## Zr₂Ni₂In (110) surface (#65), 3.8 Å film
DFT-PBEsol results
surface energy γ: 2.06 J/m2

## CaY₃ (11-20) surface (#187), 7.2 Å film
TM results
remark: doubtful: it includes the strain energy of another functional's geometry
surface energy γ: 1.05 J/m2

## phosphorus pentabromide (001) surface (#57), 8.4 Å film
DFT-HSE06 results
remark: doubtful: it includes the strain energy of another functional's geometry
surface energy γ: 0.05 J/m2

## PtAu₄Ag (010) surface (#36), 7.4 Å film
PET-OMAD-S (machine-learned potential) results
remark: doubtful: the cells may differ in a second way, such as a distortion that only some of them made, so their differences needn't come from the stated change
surface energy γ: 1.10 J/m2

## RuSbAs (001) surface (#14), 11.4 Å film
DFT (LDA) results
remark: doubtful: it includes the strain energy of another functional's geometry
surface energy γ: 2.07 J/m2

## HfPdCuIn (F-43m), (110) surface, 9.1 Å film
TM results
remark: doubtful: it includes the strain energy of another functional's geometry
surface energy γ: 1.91 J/m2

## Hf3RhCo2 (P4/mmm), (110) surface, 8.9 Å film
N12 results
remark: doubtful: it includes the strain energy of another functional's geometry
surface energy γ: 1.85 J/m2

## In₂PSb (010) surface (#11), 11.0 Å film
DFT-r2SCAN results
surface energy γ: 0.40 J/m2